r²SCAN run on c-Si, Au–B defect pair (Au_{Si}–B_{Si}), charge 0, Cs but nearly C3v symmetry, local vibrational mode: the highest of 2 (remark: the ground state's spin is unsure; a nearby empty level may soften the modes too much; another spin is lower in r2SCAN) finished: wave number within the harmonic approximation = 643 1/cm, harmonic vibrational frequency (64-site supercell, single k-point) = 658 1/cm, harmonic local-mode frequency with boron-10 substituted for the defect's boron-11 atom = 668 1/cm
r²SCAN+rVV10 run on (101)-oriented alpha-cristobalite SiO₂ with 4.9 surface NH₂ sites per nm², band of the symmetric N-H stretch of weakly hydrogen-bonded NH2 bonded to Si (the lower in wavenumber of 2 such; one mode per cell) at the reacting site before the step N-H* + Hf(NEtMe)4 → N-Hf(NEtMe)3* + HNEtMe, 1.6 nm² cell (remark: such values missed their lab check in r2SCAN+rVV10; one of several forms of this termination) finished: wave number (harmonic) = 3422 1/cm, harmonic wavenumber after deuteration (H → D) = 2484 1/cm
GGA-PBEsol run on hydroxylated m-HfO₂(1̄11) surface (OH coverage: 2.3 nm⁻² terminal, 2.3 nm⁻² bridging), band of the Hf-O stretch of OH bonded to two Hf (mixed with the skeletal bend at Hf bonded to three Cl and three O; one mode per cell) at the reacting site after the step O-H* + HfCl4 → O-HfCl3* + HCl, 1.3 nm² cell (remark: such values missed their lab check in r2SCAN+rVV10; the product may have lower forms; less sure, as it couples to atoms that were held) finished: wave number (harmonic) = 425 1/cm
HSE06 at r²SCAN's lattice run on beta-Si3N4 (space group P63/m), interstitial H, charge +1, C3 symmetry, local vibrational mode: the 3rd highest of 3, mostly of atoms other than the defect's H, 2-fold degenerate, in a phonon gap (remark: its lab check passed, but had no case like this; may lie within the host's longitudinal optical band) finished: wave number within the harmonic approximation = 771 1/cm